Computed values

crystal & symmetry & case & method & remark & isotropic ¹⁸⁹Os hyperfine coupling a [MHz] \\
\hline
alpha-Al$_2$O$_3$ & R$\bar{3}$c & point defect Os$_\text{Al}$, charge +3, spin 1, about C1 symmetry, nucleus: Os with 6 O at 1.83 to 1.96 Å, part of the defect and with the most spin & PBEsol on HSE06 geometries & transition-metal guests' couplings missed their lab check; much of the isotropic part may be the PAW potential's error; the PAW potential made test molecules' isotropic parts too large; the orbital term is left out, and may be large; the isotropic part lacks core polarization & -212 \\